DFT results

formula; symmetry; case; theory; remark; result
InAlP2 (P-4m2) with Be on 6.25% of the In sites (6.8×10²⁰ cm⁻³); -; ordered alloy, periodic array of neutral dopants, at the undoped r2SCAN lattice, no spin-orbit coupling; DFT-r2SCAN; not checked against measurements; "E_C at 0.21 of ΓZ minus E_CBM (undoped host) 0.133 eV; Δ energy of the conduction valley 0.21 of the way from Γ to Z above the CBM, doped vs. undoped -0.018 eV; height of the R conduction valley above the conduction band minimum, undoped host 0.264 eV; doping-induced change in the separation of the R conduction valley from the CB minimum -0.022 eV"
α-cristobalite SiO2(101) surface with 4.9 single silanol groups per nm²; -; "N atom (in C8H22HfN3; bonded to 2 C and Hf; one of 2 alike) of the adsorbed product of the step O-Hf(NEt2)3* + NH3 → O-Hf(NH2)(NEt2)2* + HNEt2 (earlier: Hf(NEt2)4 binds at O-H and loses NEt2 as HNEt2), surface coverage 0.61 nm⁻²"; HSE06 ΔSCF on r2SCAN+rVV10 geometries; "not checked against measurements; the product may have lower forms"; core-level N 1s binding-energy shift relative to N bonded to 2 C and Hf in gaseous Hf(NEt2)4 0.14 eV
wurtzite gallium nitride; P63mc, #186; vacancy on the N sublattice complexed with substitutional O on the N site, overall spin moment 1 μB when the defect charge is +1, 0 μB when it is 0; HISS; such barriers missed their lab check, and real ones can be far lower; "classical thermal barrier for electron capture from the 1D configuration-coordinate model, starting charge state +1 0.01 eV; Marcus barrier for electron capture in charge state +1 0.01 eV; classical h⁺ capture barrier (CCD curve crossing, q_initial = 0) 1.63 eV; ΔE_b for h⁺ capture (Marcus), initial charge state 0 1.38 eV"
amorphous oxide of In and Zn in the atomic ratio 1:3; -; O atom (bonded to 1 In and 3 Zn at 1.96 to 2.13 Å), quenched sample no. 7, free of defects; r2SCAN with semicore states; "such values missed their lab check; a learned potential made the glass"; C_Q(¹⁷O) 3.33 MHz